DFT results

amorphous SiO2 bearing 4.1 silicon-bound CH3 groups per square nanometer, C atom (bonded to 3 H and N; one of 2 alike) of intact adsorbed 1,3-dimethylimidazol-2-ylidene, coverage = 0.69/nm2; r²SCAN ΔSCF on r²SCAN+rVV10 geometries (remark: its lab check passed, but had no case like this; one small patch, and a learned potential made the glass); C 1s binding energy (referenced to the vacuum level of the adsorbate-free surface, calibrated to one measured line) 291.30 eV
3R-MoS2 [R3m], Y atom occupying a Mo lattice site, μ_i = μ_i(pure element) for every species; HSE06 (remark: a hybrid suits this metal reservoir poorly; not checked against measurements); defect formation energy E^f for a mid-gap Fermi level 0.48 eV; lowest-formation-energy charge state at midgap -2 e; E_form at the VBM (q = -1) 1.16 eV; E_form at the VBM (q = -2) 1.81 eV; E_form at the VBM (q = -3) 2.97 eV
gaseous C2HF5, name: pentafluoroethane; ωB97X-D3(BJ); lowest net atomic charge on F from Hirshfeld population analysis -0.08 e; maximum F partial atomic charge (Hirshfeld) -0.07 e; Hirshfeld fragment charge q(CH) 0.18 e; Hirshfeld charge of the C atom with no attached H 0.19 e
Ru [P63/mmc], freestanding [10-10]-oriented nanowire, 0.61 nm in diameter,, 10 atoms/cell; RPBE on rescaled r²SCAN geometries (remark: this method missed its lab check on elements' work functions); WF 4.12 eV
one Co atom on a perfect, vacancy-free 1H-WS2 ML sheet (freestanding); HSE06+rVV10 on r²SCAN+rVV10 geometries (remark: not checked against measurements); cross-layer diffusion barrier starting at the landing site 3.33 eV
the reaction CH2CHCHC* → CHCHCHC* + H* on Al-terminated RuAl(100); r²SCAN+rVV10//rev-vdW-DF2 (remark: the same calculation in rev-vdW-DF2 missed its lab check); reaction barrier measured from the adsorbed reactant 1.16 eV
2H-WSe2 (P63/mmc) substitutionally doped with rhenium to 6.7×10²⁰ cm⁻³ (4.17% of the tungsten sites), bulk layered crystal, periodic array of neutral dopants, at the undoped r2SCAN+rVV10 lattice, site symmetry mm2, no spin-orbit coupling; TASK on r²SCAN+rVV10 geometries (remark: not checked against measurements; another form is close in energy, and other methods may prefer it; other states lie between the host-like edges); calculated dopant-induced band-gap change ΔE_g between host-derived band edges 0.000 eV
gas-phase dissociation Hnacnac → nacnac + H, parent molecule: N,N'-dimethyl-2,4-pentanediimine (enamine), nacnac: the neutral radical of the N,N'-dimethyl-2,4-pentanediiminato ligand; ωB97M-V//ωB97X-D3(BJ) (remark: not checked against measurements); ΔE_diss(0 K) 3.87 eV
H-terminated Si(100)-(2×1) (one H per dimer atom), loss peak (mostly the Si-H stretch of SiH bonded to three Si) in the infrared difference spectrum (after less before, reacting groups only, field normal to the surface, 20 cm-1 line width) of the step Si-H* + MoO2Cl2 → Si-MoO2Cl* + HCl, A_cell = 1.2 nm²; r²SCAN+rVV10 (remark: not checked against measurements; this method's intensities are noisy on Si and Ge, and weak ones by twofold or more; the product may have lower forms); equivalent single-line IR intensity of the bleach (peak-height basis, per cell) 36 km/mol
hydroxylated monoclinic HfO2 (-111) facet with 2.3 terminal OH and 2.3 μ-OH groups per nm², Cl atom (in Cl3MoO; bonded to Mo, and to Hf of the surface; Cl-Mo 2.56 Å, Cl-surface Hf 2.62 Å) of the adsorbed product of the step O-H* + MoOCl4 → O-MoOCl3* + HCl, coverage = 0.76/nm2; PBEsol ΔSCF on r²SCAN+rVV10 geometries (remark: its lab check passed, but had no case like this; the product may have lower forms); Cl 2p3/2 binding energy (referenced to the vacuum level of the adsorbate-free surface, calibrated to one measured line) 203.57 eV
N on O's site in amorphous In-Ga-Zn oxide (In:Ga:Zn = 2:1:2), at an O site originally bonded to Ga at 1.80 Å, Zn at 1.96 Å, In at 2.10 Å; DD-PBE0 (remark: a learned potential made the glass; not checked against measurements, and a related check on crystals missed; one site in one model); transition level ε(1+/1-) measured down from the CBM 1.21 eV; transition level ε(1+/1-) measured from the VBM 1.89 eV
zincblende AlAs [F-43m], Cu atom occupying an Al lattice site, -2 charge state, 1 × 10²⁰ defects per cm³, at 300 K within the relaxation time approximation, excluding scattering by free carriers; r²SCAN + T-matrix and Boltzmann transport (remark: this method missed its lab check on dopants that give free carriers; the defect's scattering is probably a little low); cut-off frequency below which phonon modes account for 50% of the lattice heat conduction 1.6 THz; mean free path below which phonons carry 50% of the heat 350 nm
isolated neutral Li–Pt diatomic system, head-on approach along the lowest potential curve found, at the stated c.m. energy; scalar-relativistic PBE0 (remark: not checked against measurements; lacks spin-orbit coupling, which matters here); minimum internuclear distance at a collision energy of 1 eV 1.525 Å; minimum internuclear distance at a collision energy of 3 eV 1.401 Å; minimum internuclear distance at a collision energy of 10 eV 1.193 Å; minimum internuclear distance at a collision energy of 30 eV 0.979 Å; minimum internuclear distance at a collision energy of 100 eV 0.741 Å
the reaction Ti(C6H6)2(g) + Al(CH3)3(g) → TiAl(s) + 2 C6H6(g) + 3/4 C2H4(g) + 3/2 CH4(g); CCSD(T) with measured sublimation enthalpies and rev-vdW-DF2's formation energy of the solid; ΔH_rxn(298 K) -0.79 eV
clean (110) surface of NiAl, surface Ni atom (bonded to H, 6 Al and 4 Ni, and to Si of the adsorbate; level with the adsorbate-free surface's top heavy atom; one of 2 alike) beside intact adsorbed SiH3(NMe2), coverage = 1.08/nm2; RPBE ΔSCF on r²SCAN+rVV10 geometries (remark: its lab check passed, but had no case like this); Ni 2p3/2 BE (vs. E_F, one-point calibration to experiment) 853.36 eV; binding energy offset of the nickel 2p3/2 photoemission peak from the substrate's own peak 0.49 eV
an isolated pair of neutral P and Ag atoms, lowest electronic state found, relative to the separate atoms; scalar-relativistic r²SCAN (remark: not checked against measurements); potential energy of interaction with the atoms 2 Å apart -1.234 eV; potential energy of interaction with the atoms 2.2 Å apart -1.823 eV
Si2Ti [Fddd], C54-type structure, setting with b < a < c, [101] tensile loading, remaining stresses relaxed to zero; r2SCAN; spacing of the Si-Si neighbours stretched most by the load at 0% strain in tension 2.519 Å; spacing of the Si-Si neighbours stretched most by the load at 1% strain in tension 2.529 Å; spacing of the Si-Si neighbours stretched most by the load at 2.5% strain in tension 2.545 Å; spacing of the Si-Si neighbours stretched most by the load at 5% strain in tension 2.576 Å; spacing of the Si-Si neighbours stretched most by the load at 7.5% strain in tension 2.612 Å; spacing of the Si-Si neighbours stretched most by the load at 10% strain in tension 2.651 Å
a-Si3N4 with 4.3 NH2/nm² and 4.3 NH/nm², reaction N-H* + MoCl5 → N-MoCl4* + HCl at a full inhibitor layer of methanesulfonic acid (bound by MeSO3H + NH2* → CH3SO3* + NH3; 3.4 per nm²), slab cell with a surface area of 1.16 nm²; rev-vdW-DF2//r²SCAN+rVV10 (remark: not checked against measurements; an unconfirmed saddle; its edge-sharing tetrahedra may be unusually reactive; one patch of a glass that a learned potential made; the slab has a lower form); E_TS relative to the separated reactants 1.47 eV; transition-state energy relative to the adsorbed state 2.13 eV; TS energy on the inhibited surface relative to that on the uninhibited surface, each at its best site 2.31 eV
amorphous WO3 with 4.1 × 10¹⁴ OH/cm² (model of W native oxide), reaction O-H* + Ru(EtCp)(NC4H4) → O-Ru(NC4H4)* + EtCpH (Ru(EtCp)(NC4H4) = (ethylcyclopentadienyl)(pyrrolyl)ruthenium), slab cell with a surface area of 1.46 nm²; HSE06-D3(BJ)//r²SCAN+rVV10 (remark: not checked against measurements; one patch of a glass that a learned potential made); energy change of reaction from isolated reactants to adsorbed products -0.22 eV; E(separated products) − E(separated reactants) 1.10 eV; by-product desorption energy 1.32 eV
zinc-blende InP [F-43m], interstitial H, charge +1, atom: In with 1 H at 2.14 Å and 3 P at 2.50 Å, 2.1 Å from the defect; r2SCAN; ground-state q_Bader(In) 0.80 e; Δq_Bader(In) relative to the pristine bulk -0.02 e
gaseous Sn(SiMe3)Cl3, name: trichloro(trimethylsilyl)tin; ωB97X-D3(BJ); ZPE correction 3.159 eV
interstitial H near the interface of nitrided SiO2 on 4H-SiC(11-20), 3.8 Å into the amorphous SiO2 from interface 2, bonded to 1 N at charge +1, bonded to 1 Si at charge -1; HSE06 (remark: one site in one model; one charge is only metastable; its depth differs with its charge; this method missed its lab check); thermodynamic charge-state transition energy (+1/0) measured from the valence band top of 4H-SiC 3.77 eV; E_CBM − ε(+1/0) in 4H-SiC -0.63 eV; Fermi level above the amorphous SiO2 VBM at which charge states +1 and 0 have equal formation energy 6.34 eV; energy from the +1/0 transition level up to the amorphous SiO2 CBM 1.13 eV
N dopant at the O site of amorphous In-Ga-O with cation ratio In:Ga = 1:2, at an O site originally bonded to Ga at 1.79 Å, Ga at 1.83 Å; HSE06 (relaxed in HSE06) (remark: a learned potential made the glass; not checked against measurements, and a related check on crystals missed; one site in one model); defect correlation energy U_eff -0.20 eV
zincblende GeSi [F-43m], N atom occupying a Si lattice site, ordered alloy, total magnetic moment 1 μB for q = 0 and 0 μB for q = -1, metastable configuration for q = -1; DD-r²SCAN + one-dimensional multiphonon theory with HSE06 coupling (remark: the same atoms are lower as another defect; other routes probably dominate; such values missed their lab check badly, and real capture can be far faster); direct nonradiative multiphonon electron capture cross section at T = 300 K, initial charge state 0 1.6e-18 cm²